Calculated properties

When NbMo<sub>3</sub>Cu<sub>2</sub>Al<sub>6</sub> (#156) is calculated with OFR2 (remark: doubtful: it includes the strain energy of another functional's geometry), the energy of mixing from Nb2CuAl3 and Mo2CuAl3 in the P63/mmc structure is -6.926 meV/atom.
We ran HSE06 on NbMoCuAl<sub>3</sub> (#186) (remark: doubtful: it includes the strain energy of another functional's geometry) and found that its energy of mixing from Nb2CuAl3 and Mo2CuAl3 in the P63/mmc structure is -19.76 meV/atom.